DFT results

* hexagonal NbPbS2 (P6_3/mmc): r2SCAN calculated band gap 0.0 eV
* orthorhombic ordered ZnSnSb0.5P1.5 (Pmm2): G0W0 with spin-orbit coupling calculated band gap 0.4 eV
* rhombohedral ordered K0.25Na0.75H (R-3m): HSE06 calculated band gap 4.5 eV
* CdGeSiO5 (C2/c): HSE06 calculated band gap 4.5 eV
* BOF (Pmn21): HSE06 calculated band gap 11.2 eV
* cubic TiMgF6 (Fm-3m): DD-r2SCANH calculated band gap 10.7 eV
* triclinic HgPb2Br6 (P-1): an optimally tuned hybrid with spin-orbit coupling calculated band gap 4.0 eV
* monoclinic KCN2H (Cm): HSE06 calculated band gap 5.0 eV
* tetragonal CsIClF (P4mm): r2SCAN calculated band gap 2.0 eV
* orthorhombic K2P2S6 (Immm): HSE06 calculated band gap 2.7 eV
* monoclinic Cs2S2O3·H2O (C2/m): HSE06 calculated band gap 5.6 eV
* CsScO2 (P63/mmc): HSE06 calculated band gap 3.8 eV